Compound & System & Method & Remark & Result \\
\hline
beryllium-doped InSb (F-43m) with a dopant concentration of 2.3×10²⁰ atoms/cm³ (1.56% of the indium replaced) & periodic array of neutral dopants, at the undoped r2SCAN+rVV10 lattice, no spin-orbit coupling & TASK on r2SCAN geometries & not checked against measurements & ε$_v$ − ε$_F$ 0.131 eV; distance of the Fermi level below the bottom of the conduction band 0.550 eV \\
F-43m BP with [Be_B] = 2.7×10²¹ cm⁻³ (6.25% of B sites) & periodic array of neutral dopants, at the undoped r2SCAN lattice, no spin-orbit coupling & TASK on r2SCAN geometries & not checked against measurements; the Fermi level is uncertain & ε$_v$ − ε$_F$ 0.573 eV; distance of the Fermi level below the bottom of the conduction band 1.961 eV \\
diamond-structure Ge (Fd-3m) in which Be replaces 1.56% of the atoms (N_Be = 6.8×10²⁰ cm⁻³) & periodic array of neutral dopants, at the undoped r2SCAN lattice, no spin-orbit coupling, conduction band edge taken at L & r²SCAN & not checked against measurements & VBM position above E$_F$ in the charged, jellium-compensated undoped cell with the same hole count 0.491 eV \\
carbon-doped AlSb (F-43m) with a dopant concentration of 2.7×10²⁰ atoms/cm³ (1.56% of the antimony replaced) & periodic array of neutral dopants, at the undoped r2SCAN+rVV10 lattice, no spin-orbit coupling & r²SCAN & not checked against measurements & ε$_v$ − ε$_F$ 0.101 eV; distance of the Fermi level below the bottom of the conduction band 1.532 eV \\
γ-InSe (R3m) doped with Zn on 3.12% of the In sites (5.3×10²⁰ cm⁻³) & bulk layered crystal, periodic array of neutral dopants, site beside 3 Se and 1 In (in its layer's lower half, along z), at the undoped r2SCAN+rVV10 lattice, site symmetry 3m, no spin-orbit coupling & LAK on r2SCAN+rVV10 geometries & not checked against measurements; another form is close in energy, and other methods may prefer it & VBM position above E$_F$ in the charged, jellium-compensated undoped cell with the same hole count 0.309 eV \\
SiGe (F-43m) with Be on 6.25% of the Ge sites (1.5×10²¹ cm⁻³) & ordered alloy, periodic array of neutral dopants, at the undoped r2SCAN lattice, no spin-orbit coupling & HSE06 on r2SCAN geometries & not checked against measurements; the Fermi level is uncertain & ε$_v$ − ε$_F$ 0.710 eV; distance of the Fermi level below the bottom of the conduction band 1.627 eV \\
F-43m BAs with [Be_B] = 2.3×10²¹ cm⁻³ (6.25% of B sites) & periodic array of neutral dopants, at the undoped r2SCAN lattice, no spin-orbit coupling & TASK on r2SCAN geometries & not checked against measurements; the Fermi level is uncertain & ε$_v$ − ε$_F$ 0.626 eV; distance of the Fermi level below the bottom of the conduction band 2.134 eV \\
beryllium-doped AlSb (F-43m) with a dopant concentration of 5.4×10²⁰ atoms/cm³ (3.12% of the aluminum replaced) & periodic array of neutral dopants, at the undoped r2SCAN+rVV10 lattice, no spin-orbit coupling & HSE06 on r2SCAN geometries & not checked against measurements & ε$_v$ − ε$_F$ 0.179 eV; distance of the Fermi level below the bottom of the conduction band 1.882 eV \\
arsenic-doped CdTe (F-43m) with a dopant concentration of 2.3×10²⁰ atoms/cm³ (1.56% of the tellurium replaced) & periodic array of neutral dopants, at the undoped r2SCAN+rVV10 lattice, no spin-orbit coupling & TASK on r2SCAN geometries & not checked against measurements & VBM position above E$_F$ in the charged, jellium-compensated undoped cell with the same hole count 0.081 eV \\
beryllium-doped InAlP$_2$ (P-4m2) containing 3.4×10²⁰ cm⁻³ of substitutional Be_In (3.12% of that sublattice) & ordered alloy, periodic array of neutral dopants, at the undoped r2SCAN lattice, no spin-orbit coupling & r²SCAN & not checked against measurements & E$_{VBM}$ − E$_F$ (pristine host, rigid bands, equal hole concentration) 0.151 eV; N(E$_F$) of the undoped host with rigid bands at the same hole concentration 4.2e+21 per eV per cm³ \\
silicon-doped GaSb (F-43m) with a dopant concentration of 5.5×10²⁰ atoms/cm³ (3.12% of the antimony replaced) & periodic array of neutral dopants, at the undoped r2SCAN+rVV10 lattice, no spin-orbit coupling & LAK on r2SCAN geometries & not checked against measurements & E$_{VBM}$ − E$_F$ (pristine host, rigid bands, equal hole concentration) 0.255 eV; N(E$_F$) of the undoped host with rigid bands at the same hole concentration 3.4e+21 per eV per cm³ \\